* SnTeS4 (P2/m): GLLB-SC CBM effective mass 0.50 m0
* C2I4O2Pt2 (C2/c, monoclinic), at 4 GPa: rVV10 CBM effective mass 0.98 m0
* CsKInBi (R3m): HSE12 CBM effective mass 0.41 m0
* C6H8B2O4 (P-1, triclinic): rVV10 CBM effective mass 1.62 m0
* KAlTe2 (P42/m), +1.5% biaxial strain in the (001) plane: HSE06 CBM effective mass 0.73 m0
* Zn3P2O8 (P-1), -2.25% uniaxial strain along [010], other dimensions held: HSE06 CBM effective mass 0.44 m0
* GeSSeSn (Pm, monoclinic), [100], [001] shear strain component = +2.25%: HLE16 CBM effective mass 0.36 m0
* Pb2SiS4 (Ama2): LDA CBM effective mass 0.80 m0
* anticotunnite lithia, under uniaxial strain of -1.5% in the [001] direction: PBEsol+D3(BJ) (remark: doubtful: the differences between the cells may be largely numerical noise or rounding) CBM effective mass 0.77 m0
* Ba2CCl2N2 (C2/m, monoclinic), fixed Eu2CN2Cl2 cell: HLE17 CBM effective mass 1.48 m0
* AgNaS (Cmme, orthorhombic): r2SCAN CBM effective mass 0.37 m0
* Mg2S3Sn (P3m1, trigonal): PBEsol CBM effective mass 0.66 m0
* ordered Ca3As1.5P0.5 (Cm, monoclinic): mTASK CBM effective mass 0.58 m0
* Br3RbYb (Pm-3m, cubic): PBEsol CBM effective mass 0.33 m0
* As2O3 (R3m), -2% uniaxial strain along [1-100]: HSE06+D3 (remark: doubtful) CBM effective mass 0.41 m0
* Se6TeZn7 (R3m, rhombohedral): WC CBM effective mass 0.09 m0